| compound | space group | functional | remark | result |
|---|---|---|---|---|
| P43212 ZnP2(001) on P63mc ZnO(10-10) | - | r2SCAN+rVV10 with HSE06 band edges | - | hole barrier from the film into the substrate 1.70 eV; electron barrier from the substrate into the film 1.30 eV |
| aluminum arsenide (110)/zinc gallate (100) interface, fit 2 | - | r2SCAN+rVV10 | - | work of separation 2.44 J/m2; minimum atom–atom distance between film and substrate 1.79 Å; interfacial dipole energy -0.0776 eV |
| InₓGa₁₋ₓSb (x = 0.125)–In₀.₃₁₂₅Ga₀.₆₈₇₅As₀.₂₅Sb₀.₇₅ heterointerface, coherently strained to (001)-oriented In₀.₁₂₅Al₀.₈₇₅Sb | - | HSE06 + SOC | - | electron barrier from the first layer into the second layer -0.230 eV; hole barrier from the first layer into the second layer 0.0858 eV; calculated Eg(first layer) 0.316 eV; calculated Eg(second layer) 0.172 eV |
| lithium zinc nitride (110)/bismuth scandate (010) interface, fit 2 | - | r2SCAN+rVV10 | - | work of separation 1.80 J/m2; minimum atom–atom distance between film and substrate 1.79 Å |
| bilayer with tungsten sulfoselenide on top of MoₓW₁₋ₓSe₂ (x = 0.5) | - | r2SCAN+rVV10 with HSE06 band edges | this method failed a lab check: barrier for holes | hole barrier from the bottom layer into the top layer 0.451 eV |
| P4/mmm TiAl(101) on P21/c Ag2SiS3(001) | - | r2SCAN+rVV10 with HSE06 band edges | this method failed a lab check: a barrier's change between two metals on one substrate | n-SBH 0.593 eV; p-SBH 1.91 eV |
| Fm-3m SrTe(100) on Fm-3m CrN(100) | - | r2SCAN+rVV10 | - | work of separation 0.679 J/m2; minimum atom–atom distance between film and substrate 2.82 Å; interfacial dipole energy -0.411 eV |
| silicon(110) covered by bismuth tantalate (010) | - | r2SCAN+rVV10 with HSE06 band edges | - | hole barrier from the film into the substrate -2.96 eV; electron barrier from the substrate into the film 0.140 eV |
| beryllium(0001)/cubic tantalum nitride (100) interface | - | r2SCAN+rVV10 | - | work of separation 2.43 J/m2; minimum atom–atom distance between film and substrate 1.80 Å; work function difference (film minus the substrate) 2.25 eV |
| Ba2Ga3Ge | P3m1 | r2SCAN meta-GGA | - | total magnetic moment per atom 0.00 Bohr magnetons per atom |
| Sc2Si2O7 | P21/c | r2SCAN meta-GGA | - | E_f -3.44 eV per atom |
| MgBr2 on Bi2Se3 | - | r2SCAN+rVV10 | - | interfacial binding energy (Eb) 10.5 meV/Å²; interlayer separation 3.54 Å; interface dipole potential step -0.0780 eV |
| rutile-type germanium dioxide (101) with a lead(001) overlayer | - | r2SCAN+rVV10 | this method failed a lab check: a work of adhesion's change between two substrates | work of separation 0.840 J/m2; effective work of adhesion min(W_sep, 2γ_metal) 0.836 J/m2 |
| P4/nmm Ba2OTe(001) on P-4m2 AlInP2(001) [zincblende (100)] | - | r2SCAN+rVV10 with HSE06 band edges | - | hole barrier from the film into the substrate -0.471 eV; electron barrier from the substrate into the film -0.242 eV |
| P42/mnm MgF2(100) on F-43m ZnSe(100) | - | r2SCAN+rVV10 with HSE06 band edges | - | hole barrier from the film into the substrate -6.20 eV; electron barrier from the substrate into the film 1.09 eV |
| potassium zinc fluoride (100) covered by barium oxide (100) | - | r2SCAN+rVV10 with HSE06 band edges | - | hole barrier from the film into the substrate 2.03 eV; electron barrier from the substrate into the film -1.12 eV |